According to HSE06, Co₁₀Ge₃O₁₆ (R3̄m) has a calculated minimum direct band gap of 3.43 eV and a bandgap calculated with spin–orbit coupling (SOC) of 3.30 eV.